Simulation summary

Pt₃Pd gate electrode on HfO₂ by r²SCAN (remark: a learned potential made the glass) → electrode work function (WF) after interface cleavage 5.11 eV, unrelaxed work of separation 1.53 J m-2
Hf6NiGe2 (space group P-62m) by r²SCAN → heat of formation -0.56 eV atom⁻¹
ScPt₃(100) (Pm3̄m) contact on CaS(100) (Fm3̄m), coincidence cell 2 by r2SCAN+rVV10 with HSE06 band edges (remark: this method failed a lab check: a barrier's change between two metals on one substrate) → barrier height Φ_Bn 1.29 eV, barrier height Φ_Bp 2.10 eV
Ca₃Ti₂O₇(110) (Cmc2₁) on SiO₂(101̄0) (P3₂21) by r2SCAN+rVV10 → shortest interatomic distance across the interface 1.62 Å
interface of Al₀.₅₆₂₅In₀.₄₃₇₅As with Ga₀.₆₈₇₅In₀.₃₁₂₅Sb, strained to In₀.₈₇₅Al₀.₁₂₅As (110) by HSE06 + SOC → conduction band offset of the second layer with respect to the first layer 0.353 eV, theoretical energy gap of the first layer 1.03 eV
monolayer MoTe2 on Tl(10-10) by r2SCAN+rVV10 with HSE06 band edges (remark: this method failed a lab check: a barrier's change between two contacts, against spectra) → barrier height Φ_Bn 0.345 eV, barrier height Φ_Bp 1.03 eV
Co₂MnSi(110) (Fm3̄m) on SrSnO₃(001) (Pnma) by r2SCAN+rVV10 (remark: this method failed a lab check: work of separation) → separation work 2.05 J m-2
CdTe(111)A (F4̄3m) grown on BaI₂(001) (Pnma), coincidence cell 2 by r2SCAN+rVV10 with HSE06 band edges → valence band offset of the film with respect to the substrate 1.13 eV, conduction band offset of the film with respect to the substrate -1.48 eV
KMgF₃(100) (Pm3̄m) on BaHfN₂(001) (P4/nmm) by r2SCAN+rVV10 → separation work 2.13 J m-2, shortest interatomic distance across the interface 2.11 Å, interface dipole potential 1.38 eV
silicon(IV) oxide (space group Pna2₁) by r²SCAN → magnetic moment per atom 0.00 μB per atom
Ti₅Al₂C₃(0001) (R3̄m) on GaN(101̄0) (P6₃mc) by r2SCAN+rVV10 → shortest interatomic distance across the interface 2.03 Å, interface dipole potential 0.663 eV
Ru(0001) (P6₃/mmc) on Sr₃V₂O₈(0001) (R3̄m) by r2SCAN+rVV10 → shortest interatomic distance across the interface 2.32 Å, interface dipole potential 3.92 eV
ZnCl₂(110) (Pna2₁) grown on SrMg₂As₂(0001) (P3̄m1), coincidence cell 2 by r2SCAN+rVV10 with HSE06 band edges → valence band offset of the film with respect to the substrate -3.71 eV, conduction band offset of the film with respect to the substrate -0.00317 eV
interface of β-Ga₁.₇₅In₀.₂₅O₃ with β-AlGaO₃, strained to β-Al₀.₂₅Ga₁.₇₅O₃ (010) by a dielectric-dependent hybrid + SOC → conduction band offset of the second layer with respect to the first layer 1.35 eV, theoretical energy gap of the first layer 4.88 eV, theoretical energy gap of the second layer 6.19 eV
I41/a CaZnF4(001) on P2/c GdTaO4(001) by r2SCAN+rVV10 → separation work 1.98 J m-2, shortest interatomic distance across the interface 1.96 Å, interface dipole potential -0.400 eV
GeTe(100) (Fm3̄m) grown on BaZrO₃(100) (Pm3̄m), coincidence cell 3 by r2SCAN+rVV10 with HSE06 band edges → valence band offset of the film with respect to the substrate 2.59 eV, conduction band offset of the film with respect to the substrate -1.81 eV
MgCN₂(011̄2) (R3̄m) on CaMg₂N₂(101̄1) (P3̄m1) by r2SCAN+rVV10 → separation work 0.834 J m-2, shortest interatomic distance across the interface 2.19 Å, interface dipole potential 0.239 eV
TiSi2 on In2AsP(001) by r²SCAN → interface energy E_int 1.24 J m-2
BaF₂(110) (Fm3̄m) grown on Te(101̄0) (P3₁21) by r2SCAN+rVV10 with HSE06 band edges → valence band offset of the film with respect to the substrate -4.56 eV, conduction band offset of the film with respect to the substrate 3.86 eV
MoO₂(101̄) (P2₁/c) on SnS(100) (Pnma) by r2SCAN+rVV10 (remark: this method failed a lab check: work of separation) → separation work 0.330 J m-2
Pr-Cd-Ga compound PrCdGa (space group P6̄2m) by r²SCAN → mean atomic volume 24.1 Å3/atom
Y₂C(0001) (R3̄m) on Ac(111) (Fm3̄m) by r2SCAN+rVV10 → separation work 1.68 J m-2, shortest interatomic distance across the interface 3.70 Å, contact potential V_c 1.02 eV
Zr3W2GaC4 (space group P63/mmc) by r²SCAN → heat of formation -0.58 eV atom⁻¹
PtSeS on HfSe2 by r2SCAN+rVV10 with HSE06 band edges → conduction band offset of the top layer with respect to the bottom layer 0.168 eV